At the ωB97X level, Li$_{2}$TeIBr$_{5}$ (Cm) (+2% uniaxial strain along [100], other dimensions held) shows a calculated smallest direct gap of 6.732 eV.

At the r2SCAN level, BaAl$_{2}$O$_{4}$ (C2) (remark: doubtful) shows a calculated smallest direct gap of 4.697 eV. Experimentally, BaAl2O4 (P63) has a band gap of 5.8 eV (approximate).

At the SOGGA level, WAl$_{5}$ (R32) (remark: without LO-TO splitting) shows a top optical phonon of 413 cm-1.

At the r2SCAN+rVV10 level, Na$_{4}$AuIBrCl (P2/m) (-1.6% uniaxial strain along [001]) shows a calculated band gap of 2.78 eV.

According to r2SCAN, CsICl2 (R-3m) has a calculated band gap of 2.54 eV.

According to r2SCAN, Ti6PdPt (Pm-3) (+1.5% biaxial strain in the (110) plane) has a volume of 16.1 Å³/atom.

According to EAM (force field), delta-Al$_{3}$Ni$_{2}$ (P$\bar{3}$m1) has a volume of 13.4 Å³/atom.

According to LDA, B20 RhSi (P213) has a calculated band gap of 0.00 eV.

According to PBEsol+DMFT, NiIr$_{3}$Co$_{4}$ (C222) has a largest lasting moment of a d shell in the paramagnet of 0.656 μB, a largest instantaneous moment of a d shell of 1.613 μB and a mass enhancement of the quasiparticles of 1.786.

According to r2SCAN, Ag2SiS3 (Cmc21) has a mean electron mass of 0.24 m_e.

At the PBEsol level, TiWCoCu (Pmmm) (-1% uniaxial strain along [001]) shows a volume of 12.9 Å³/atom.

At the rVV10 level, MoV$_{2}$S$_{6}$ (R$\bar{3}$) (+2.4% uniaxial strain along [11-20], other dimensions held) shows a mean distance to the nearest neighbour of 2.386 Å, a shortest distance from Mo to its first shell of neighbours of 2.438 Å and a longest distance from Mo to its first shell of neighbours of 2.450 Å.

According to HSE06, NbV$_{3}$Ni$_{8}$ (Immm) (+1% biaxial strain in the (001) plane, other dimensions held) has a density of states within about 0.4 eV of the Fermi level of 0.370 states/eV per atom, an energy relative to the unstrained cell of 3.883 meV/atom and a mean in-plane stress, positive in tension of 5.184 GPa.

At the PBEsol+D3(BJ) level, Mg$_{4}$S$_{2}$SeTe (Pm) (remark: doubtful) shows a hole mass (harmonic mean over directions) of 0.546 m_e.

At the LDA level, RbKPdC2 (P3m1) shows an energy of formation of 0.07 eV/atom.

At the HSE06+D3(BJ) level, H$_{3}$BOF$_{4}$ (P$\bar{1}$) (at 6 GPa) shows a calculated band gap of 10.91 eV.

At the PBEsol level, Sn$_{3}$Ge$_{3}$Si$_{4}$ (R3m) (remark: without LO-TO splitting) shows a top optical phonon of 404 cm-1.

According to PBEsol, IrRhPt4Al6 (I4/mmm) (remark: without LO-TO splitting) has a top optical phonon of 366 cm-1.

At the LDA level, Pb$_{3}$Cl$_{3}$I$_{2}$Br (R3) shows a highest zone-centre vibration of the computed cell of 162.5 cm⁻¹, an energy of mixing from PbClI and PbClBr in the P3m1 structure of 2.284 meV/atom, a hole mass (harmonic mean over directions) of 0.726 m_e, a shear modulus (Hill average) of 8.38 GPa, a Young's modulus (Hill average) of 22.27 GPa and a Poisson's ratio (Hill average) of 0.329.

According to HSE06, La$_{2}$Ni$_{8}$PtSi (Immm) has a volume of 14.5 Å³/atom.

According to PET-OMat-S+D3(BJ) (machine-learned potential), B5PAs3Sb (R3m) has an energy of formation of 0.04 eV/atom.

According to LDA, VRuIrGa (F$\bar{4}$3m) (at 1.5 GPa) has a density of states within about 0.2 eV of the Fermi level of 1.120 states/eV per atom, a mean Fermi velocity of 1.719 10⁵ m/s, a spin polarisation near the Fermi level of 57.81 % and a largest spin moment on one atom of 0.682 μB.

At the r2SCAN level, trirutile ZnTa$_{2}$O$_{6}$ (-3% uniaxial strain along [001]) shows a lattice constant a of 4.789 Å, a lattice constant c of 8.914 Å, a density of 8.500 g/cm³, a mean distance to the nearest neighbour of 1.981 Å, a shortest distance from O to its first shell of neighbours of 1.962 Å and a longest distance from O to its first shell of neighbours of 2.108 Å.

At the WC level, Pt2Mo-type VNi$_{2}$ (Immm) shows a density of states within about 0.2 eV of the Fermi level of 0.855 states/eV per atom and a mean Fermi velocity of 3.505 10⁵ m/s.